compound	space group	method	result
BaAg3Ga	Imma	r²SCAN	Ga 4p orbital occupancy per atom 3.1; DOS-weighted average of E − EF over occupied Ga 4p states -2.23 eV
SrSnSi3O9	P-6c2	r²SCAN	O 2p orbital occupancy per atom 5.2; centre of gravity of the occupied O 2p states with respect to the top of the valence band -2.53 eV
monoclinic Li2Ba3V2O7Cl4	C2/m	r²SCAN	Cl 3p orbital occupancy per atom 5.8; centre of gravity of the occupied Cl 3p states with respect to the top of the valence band -1.20 eV
triclinic C9H8N4O2S	P-1	r²SCAN+rVV10	C 2p orbital occupancy per atom 2.6; centre of gravity of the occupied C 2p states with respect to the top of the valence band -5.22 eV; H 1s orbital occupancy per atom 0.6; centre of gravity of the occupied H 1s states with respect to the top of the valence band -6.30 eV; O 2p orbital occupancy per atom 4.3; centre of gravity of the occupied O 2p states with respect to the top of the valence band -4.11 eV
monoclinic Lu2Co3Si5	C2/c	r²SCAN	Si 3p orbital occupancy per atom 2.8; DOS-weighted average of E − EF over occupied Si 3p states -4.29 eV
Ba2AgAu4In3	P-4m2	r²SCAN	In 5s orbital occupancy per atom 1.5; DOS-weighted average of E − EF over occupied In 5s states -5.46 eV; In 5p orbital occupancy per atom 2.5; DOS-weighted average of E − EF over occupied In 5p states -2.66 eV
monoclinic NaSnVO5	C2/c	r²SCAN	O 2p orbital occupancy per atom 4.9; centre of gravity of the occupied O 2p states with respect to the top of the valence band -2.23 eV
hexagonal SmCo3B2	P6/mmm	r²SCAN	Sm 5d orbital occupancy per atom 2.4; DOS-weighted average of E − EF over occupied Sm 5d states -2.89 eV; Co 3d orbital occupancy per atom 7.8; DOS-weighted average of E − EF over occupied Co 3d states -2.10 eV; B 2p orbital occupancy per atom 2.6; DOS-weighted average of E − EF over occupied B 2p states -3.78 eV
hexagonal Zr5Ga3S	P6_3/mcm	r²SCAN	S 3p orbital occupancy per atom 4.4; DOS-weighted average of E − EF over occupied S 3p states -5.66 eV
monoclinic Rb2S2O3·H2O	C2/m	r²SCAN	Rb 4p orbital occupancy per atom 6.0; centre of gravity of the occupied Rb 4p states with respect to the top of the valence band -9.65 eV; H 1s orbital occupancy per atom 0.4; centre of gravity of the occupied H 1s states with respect to the top of the valence band -7.81 eV; S 3p orbital occupancy per atom 3.0; centre of gravity of the occupied S 3p states with respect to the top of the valence band -2.38 eV
triclinic Al17O21N3	P1	r²SCAN	Al 3p orbital occupancy per atom 0.7; centre of gravity of the occupied Al 3p states with respect to the top of the valence band -4.55 eV; O 2p orbital occupancy per atom 5.2; centre of gravity of the occupied O 2p states with respect to the top of the valence band -3.88 eV; N 2p orbital occupancy per atom 4.7; centre of gravity of the occupied N 2p states with respect to the top of the valence band -1.27 eV
tetragonal La10Ga5Br4	I4/mcm	r²SCAN+rVV10	La 5d orbital occupancy per atom 2.1; DOS-weighted average of E − EF over occupied La 5d states -1.81 eV; La 4f orbital occupancy per atom 0.1; DOS-weighted average of E − EF over occupied La 4f states -1.39 eV; Ga 4s orbital occupancy per atom 1.1; DOS-weighted average of E − EF over occupied Ga 4s states -5.75 eV